Calculated properties

formula  system  method  remark  result
clean monoclinic HfO2(001) surface  F atom (bonded to C) of intact adsorbed CHF3, adsorbate coverage of 0.95 per nm²  HSE06 ΔSCF on r²SCAN+rVV10 geometries  not checked against measurements; the surface is metastable, as it has a lower form; a bond of the surface opens  core-level F 1s binding-energy shift (relative to F bonded to C in gaseous CHF3) 0.64 eV
Ir(111) with no preadsorbed species  band of the antisymmetric C-H stretch of CH3 bonded to C (4 modes per cell) at the reacting site after the step ZnEt* → Zn* + Et* (earlier: ZnEt2 dissociates at its bond to Et), lateral cell size 1.0 nm²  PBEsol  the product may have lower forms  mean length of the stretching bonds 1.111 Å